Calculated properties

- CsK<sub>2</sub>B<sub>4</sub>PO<sub>10</sub> in P-1, #2: HSE06 hybrid DFT computed bandgap energy 6.7 eV
- KNaBeCl<sub>4</sub> in P2<sub>1</sub>/m, #11: r²SCAN+rVV10 computed bandgap energy 6.2 eV
- HgSnCl4 in C2/c: HSE06 hybrid DFT computed bandgap energy 3.4 eV
- Li2Mg2NiRhIn2 in P-4m2: r2SCAN meta-GGA computed bandgap energy 0.0 eV